Computed values

At the r2SCAN+rVV10 level, ZrCl4 adsorbed on a full inhibitor layer of (dimethylamino)trimethylsilane (bound by SiMe3(NMe2) + H* → SiC3H9* + C2H7N; 2.8 per nm²) on amorphous SiO2 with 4.1 OH per 100 Å² of surface (1.45 nm² supercell) (remark: not checked against measurements; one patch of a glass that a learned potential made; the slab has a lower form) shows a molecular ΔE_ads (negative for binding) of -0.56 eV.